DFT results

With DD-r2SCAN, we obtain for substitutional gold in carbon (space group Fd-3m) (M_tot = 1 μ_B at q = +2, M_tot = 2 μ_B at q = +1) (remark: the spin is unsure) a double donor level (+1/+2) above Ev of 0.70 eV and a double donor level (+1/+2) below Ec of 4.88 eV. Calculations on the reaction HCOOH* → HCOO* + H* on Ru(0001) precovered with 2.5 acac per nm² (1.59 nm² cell, acac: acetylacetonate) with RPBE//rev-vdW-DF2 (remark: the clean surface's cell may differ in width; the top lies below the separated reactants or products) yield a transition-state energy relative to that on the clean surface, both referenced to the gas phase of 0.24 eV. With r2SCAN ΔSCF on r2SCAN+rVV10 geometries, we obtain for an F atom (bonded to Xe, and to Ti of the surface) of intact adsorbed XeF2 on bare (101) surface of anatase TiO2 (areal coverage of 0.86 per square nanometer) (remark: not checked against measurements; at best metastable, as a reacted form is lower; less sure, as electrons probably drifted into a level that the hole pulls down) a F 1s BE shift (reference: F attached to Xe in XeF2 vapor) of -0.30 eV and a F 1s BE shift due to final-state effects, referenced to F bound to Xe in XeF2 vapor of -1.50 eV. With r2SCAN+rVV10, we obtain for anion-doped polar o-Hf0.5Zr0.5O2 with 3.12% of the anion sites occupied by N and 1.56% of the O sites vacant as charge compensation (polar-phase (001) in-plane lattice, ε∥ = 0%, this phase in its lowest-energy epitaxial orientation, single quasirandom Hf16Zr16O61N2 supercell) (remark: not checked against measurements) a calculated band gap (counting any defect levels) of 3.68 eV. With r2SCAN+rVV10, we obtain for a wurtzite-phase Al0.67Sc0.33N(0001) layer between two platinum (111) contacts held at the same potential (8 cation planes thick, ordered alloy with zigzag chains of the rarer cation, fcc Pt strained to fit the film, abrupt single-domain model, polarized from bottom to top, with one N moved from the film's outermost layer into the electrode at the top interface, one per 55 Å², neutral cell, planes counted from the interface that the polarization points away from) (remark: not checked against measurements) a shift of the local bands in cation layer 7 caused by the defect, measured from the Fermi energy of -0.81 eV and a shift of the local bands in cation layer 8 caused by the defect, measured from the Fermi energy of -0.61 eV. Calculations on an ordered monolayer of the phosphonic acid C18H39O3P (R-PO(OH)2 → RPO3H* + ½ H2, R = octadecyl) on clean Al(111) (4.15 molecules/nm², 2 per cell) with rev-vdW-DF2 (remark: not checked against measurements; a thicker slab binds a little more weakly) yield an average reaction energy per adsorbate (uncoated surface and gas as reference, negative = favourable) of -3.86 eV and a reaction energy per unit area relative to the uncoated surface and gas-phase molecules (negative = favorable) of -16.0 eV/nm². With PBEsol, we obtain for random substitution of molybdenum by hafnium in molybdenum (space group Im-3m) (c = 12.0/100 per lattice site) a minimum interatomic distance r_min for Hf-Hf pairs of 2.79 angstrom, a minimum Hf–Mo nearest-neighbor distance of 2.69 angstrom and a minimum interatomic distance r_min for Mo-Mo pairs of 2.60 angstrom. With PBEsol, we obtain for the band of the Mo-Cl stretch of Cl bonded to Mo (mixed with the torsion of OH bonded to Si; skeletal bend at Mo bonded to Cl and three O; one mode per cell) at the reacting site after the step O-H* + MoO2Cl2 → O-MoO2Cl* + HCl on Si(111), with one OH on each top Si atom (1.2 nm² cell) (remark: not checked against measurements; an idealized termination; the product may have lower forms) an infrared band strength per cell for out-of-plane polarisation of 13 km/mol. Calculations on a Zn atom (bonded to 4 O; 3.48 Å from the defect) at interstitial H (charge -1; as H on metal; nearest metals Zn at 1.8 Å, Ga at 1.8 Å, Zn at 2.2 Å, Zn at 2.5 Å and Zn at 2.7 Å) in amorphous In-Ga-Zn oxide (In:Ga:Zn = 1:1:4) with HSE06 on r2SCAN geometries (remark: such values missed their lab check; a learned potential made the glass; usually not the lowest form at this charge; the sign means little, as η is near 1) yield a ⁶⁷Zn NQCC (C_Q) of -13.3 MHz. With r2SCAN, we obtain for interstitial N at the coincidence interface of C54 TiSi2(001) with N-terminated TiN(111) (lowest-energy site, 1 solute per 1.38 nm², 7:19 surface-cell match, 4.2° rotation, TiN strained -3.1% and -3.6%, a < b < c setting) (remark: an idealized interface, with no sites tried inside the TiN) a shortest N–Si interatomic distance involving the solute of 1.80 angstrom, a shortest N–Ti interatomic distance involving the solute of 2.24 angstrom, a Bader charge of the N solute of -2.35 e and a Voronoi atomic volume of segregated N of 10.9 Å3. Calculations on a tungsten-for-aluminum substitution in 2H-aluminum nitride (charge +2, spin 1/2, about Cs symmetry, nucleus: Al with 4 N at 1.85 to 1.99 Å, 3.05 Å from the atom with the most spin, mean of 2 alike) with HSE06 (remark: the isotropic part lacks core polarization) yield a ²⁷Al principal hyperfine constant Aii (smallest in magnitude) of 6.75 MHz, a ²⁷Al principal hyperfine constant Aii (middle in magnitude) of 7.09 MHz and an aluminum-27 A-tensor principal value with the largest magnitude of 8.95 MHz. Calculations on a Zn atom (bonded to 4 O at 1.91 to 2.15 Å) in amorphous In-Zn-O with In:Zn = 5:1 (sample 6, generated by quenching, no defect introduced) with HSE06 on r2SCAN geometries (remark: such values missed their lab check; a learned potential made the glass) yield a ⁶⁷Zn NQCC (C_Q) of 21.8 MHz. Calculations on an extra W atom in porous organosilicate glass (SiCOH) with two methyl groups to three Si (charge +1, mean over cells) with r2SCAN+rVV10 on r2SCAN geometries (remark: not checked against measurements; the glass is a bond-switching model; a saddle is unconfirmed; an electronic state is unsure; a lower path may be missing) yield a barrier for 10 Å migration out of its deepest site of 2.52 eV. With r2SCAN with HSE06 band edges, we obtain for a molybdenum-for-aluminum substitution in rhombohedral LAO (remark: less sure for a partly filled d or f shell; r2SCAN misplaces the host's 4f levels; the host's gap may be too narrow) an acceptor level (-1/0) above Ev of 5.18 eV and an acceptor level (-1/0) below Ec of 0.14 eV. Calculations on vacant O site near the junction of HfO2 with the (001) surface of Ge (0.4 Å inside the amorphous HfO2 layer from interface 1, the top (001) Ge face) with HISS (remark: one site in one model; a metastable level in HSE06; a nearby site is lower; a lower state of another sort isn't counted; includes a wider rearrangement of the stack; the carrier is trapped on other atoms nearby; a lower structure may be missing; a broken-symmetry spin state; the same calculation in HSE06 missed its lab check) yield a (+2/+1) charge transition level above the Ge VBM of 0.13 eV. Calculations on a bilayer of α-In2Se3-type In2S3 (fourfold side down) on α-In2Se3-type In2S3 (fourfold side up) midway between AcBbA BcCaB and AcBbA CaAbC stacking (under a vertical pressure of 8 GPa, sites lettered from the bottom, anions in capitals) with r2SCAN+rVV10 (remark: not checked against measurements; a layer's own planes slip at some shifts, so it may keep its form only by symmetry) yield an energy (enthalpy) relative to AcBbA BcCaB stacking of 93.72 meV per unit cell and a van der Waals gap (distance between facing atomic planes) of 2.500 angstrom.